We ran r²SCAN shifted to the HSE06 gap + spin-orbit coupling on Pb9(ClO4)2F16 (R-3) and found that its ordinary-ray index of refraction at a wavelength of 589 nm is 1.83 and its index of refraction for c-polarized light (589 nm) is 1.82.